HfTiNbSn [P4mm]; PBEsol; density of states within about 0.2 eV of the Fermi energy 0.697 states/eV per atom; average vF 3.772 10⁵ m/s; polycrystalline shear modulus in the Voigt-Reuss-Hill approximation 53.58 GPa; aggregate Young's modulus Y (VRH) 141.1 GPa; C11 173.6 GPa; C12 115.0 GPa
MgTi₂Nb [P4/mmm], (1 1 0) surface plane, 11.7 Å film; LDA; density of states within about 0.2 eV of the Fermi energy 1.396 states/eV per atom
NbRu2NiAl2 [Amm2], (010) surface, 8.4 Å film; vdW-DF3-opt1; density of states within about 0.2 eV of the Fermi energy 0.624 states/eV per atom
Ir₃Co₄ [R3̄m], (112̄0) surface plane, 6.6 Å film; r2SCAN (remark: doubtful); density of states within about 0.2 eV of the Fermi energy 0.907 states/eV per atom; spin polarisation in the vicinity of the Fermi level -43.20 %
ordered Ta₀.₂Nb₀.₈Mn [P4/mmm], (1 1 0) surface plane, 8.6 Å film; PBEsol; density of states within about 0.2 eV of the Fermi energy 0.901 states/eV per atom; spin polarisation in the vicinity of the Fermi level -19.38 %; largest local spin magnetic moment μ_spin 1.411 Bohr magnetons
SbSe₂ [P3̄m1], two-dimensional crystal, 5 layers; r2SCAN+rVV10; density of states within about 0.2 eV of the Fermi energy 0.543 states/eV per atom
TaRuGe [P-6m2], (11-20) surface, 8.5 Å film; HSE06; density of states within about 0.2 eV of the Fermi energy 0.459 states/eV per atom
Ta2Ru3IrAl2 [P4mm], (110) surface, 6.5 Å film; HSE06; density of states within about 0.2 eV of the Fermi energy 0.416 states/eV per atom
Pd4NiIn5 [P4/mmm], (110) surface, 4.5 Å film; r2SCAN+rVV10; density of states within about 0.2 eV of the Fermi energy 0.490 states/eV per atom
CaScSe₂ [P4/nmm], (1 0 0) surface plane, 4.0 Å film; PBEsol; density of states within about 0.2 eV of the Fermi energy 0.768 states/eV per atom
TiAlN [I4̄m2], (1 0 0) surface plane, 6.2 Å film; PBEsol; density of states within about 0.2 eV of the Fermi energy 0.459 states/eV per atom
La₂AgCu [Pmn2₁], (1 0 0) surface plane, 9.4 Å film; HISS+SOC; density of states within about 0.2 eV of the Fermi energy 0.848 states/eV per atom
BaRh₂Zn [R3m], (112̄0) surface plane, 6.6 Å film; r2SCAN+SOC; density of states within about 0.2 eV of the Fermi energy 0.999 states/eV per atom
MnBiSe₂Br, (001)-cut slab, about 13 Å thick, with In for the outermost Bi; HSE06; density of states within about 0.2 eV of the Fermi energy 0.132 states/eV per atom; spin polarisation in the vicinity of the Fermi level 96.54 %; largest local spin magnetic moment μ_spin 4.424 Bohr magnetons
Cr₂Al₃ [P4₁32], (1 1 0) surface plane, 9.1 Å film; PBEsol; density of states within about 0.2 eV of the Fermi energy 0.852 states/eV per atom
Fe₂Al [P3̄m1], (0001) surface plane, 7.6 Å film; LDA; density of states within about 0.2 eV of the Fermi energy 0.788 states/eV per atom; spin polarisation in the vicinity of the Fermi level -29.20 %; largest local spin magnetic moment μ_spin 2.187 Bohr magnetons; magnetocrystalline anisotropy energy (positive for an easy axis) -0.072 meV atom⁻¹; magnetocrystalline anisotropy energy per unit film area (positive for an easy axis) -0.771 mJ/m²; mL (most magnetic element) 0.052 Bohr magnetons